Simulation summary

## α-quartz SiO2 [P3221], Sn on Si's site next to interstitial Li, charge +1
r²SCAN results
Si Bader charge (mean of 2 atoms, 4.0 Å from defect centre): 3.23 e

## beta-Si3N4 [P63/m], Al on Si's site next to a vacancy of N, charge 0, on the N site with 3 Si at 1.73 Å, atom: Si with 3 N at 1.73 to 1.75 Å, 1.7 Å from the defect
r²SCAN results
remark: the vacancy's electrons may be shared out unevenly
QTAIM atomic charge of Si in the ground state: 2.24 e
Δq_Bader(Si) relative to the pristine bulk: -0.84 e

## bare Pnma-NiSi(010) (shortest cell edge along b), surface Si atom (bonded to 4 Ni, and to O and Ru of the adsorbate; 0.2 Å above the adsorbate-free surface's top heavy atom) beside reacted RuO4 (split into O3Ru (on Ni and Si) and O (on Si)), surface coverage 0.89 nm⁻²
r2SCAN on r2SCAN+rVV10 geometries results
remark: the thin slab distorts; the surface is metastable, as it has a lower form; other products may be lower
Q_Bader of Si (ground state): 1.43 e
QTAIM charge of Si in the presence of the core hole, including the hole's charge: 0.80 e

## zircon-type HfSiO₄, Hf monovacancy, charge state -2
r²SCAN results
Q_Si (Bader, single atom at r = 2.9 Å from the defect centre): 3.19 e
Q_Si (Bader, single atom at r = 3.0 Å from the defect centre): 3.18 e
Q_Hf (Bader, single atom at r = 3.5 Å from the defect centre): 2.72 e
Q_Si (Bader, single atom at r = 3.5 Å from the defect centre): 3.17 e
Hf Bader charge (mean of 3 atoms, 3.6 Å from defect centre): 2.71 e
Si Bader charge (mean of 2 atoms, 3.6 Å from defect centre): 3.17 e

## Si(100)(2×1) with 0.5 ML OH and 0.5 ML H paired on each dimer, with OH confined to one side of the row, surface Si atom (bonded to O and Si, and to F and Cl of the adsorbate; 0.6 Å above the adsorbate-free surface's top heavy atom) beside reacted ClF3 (split into Cl (on Si) and 3 × F (on Si)), surface coverage 0.85 nm⁻²
r2SCAN on r2SCAN+rVV10 geometries results
remark: other products may be lower
Q_Bader of Si (ground state): 2.21 e
QTAIM charge of Si in the presence of the core hole, including the hole's charge: 1.91 e

## bare Mo(110), Si atom (bonded to 3 H, and to 3 Mo of the surface) of intact adsorbed Si2H6, coverage 0.89 per nm²
r2SCAN on r2SCAN+rVV10 geometries results
remark: partly dissociated, with a bond stretched by over 18%; at best metastable, as a reacted form is lower
Q_Bader of Si (ground state): 1.27 e
QTAIM charge of Si in the presence of the core hole, including the hole's charge: 0.27 e
extra electrons in the adsorbate's Bader volumes with the core hole relative to the ground state (overestimate of charge transfer): 1.06

## bare Cu(111) surface, Si atom (bonded to 3 H and N, and to 2 Cu of the surface) of intact adsorbed SiH3(NiPr2), surface coverage 1.14 nm⁻²
r2SCAN on r2SCAN+rVV10 geometries results
remark: at best metastable, as a reacted form is lower
Q_Bader of Si (ground state): 2.35 e
QTAIM charge of Si in the presence of the core hole, including the hole's charge: 1.34 e
extra electrons in the adsorbate's Bader volumes with the core hole relative to the ground state (overestimate of charge transfer): 0.97

## gaseous (diisopropylamino)silane (SiH3(NiPr2)), Si atom (bonded to 3 H and N), single molecule in vacuum
r2SCAN on r2SCAN+rVV10 geometries results
Q_Bader of Si (ground state): 2.74 e
QTAIM charge of Si in the presence of the core hole, including the hole's charge: 2.10 e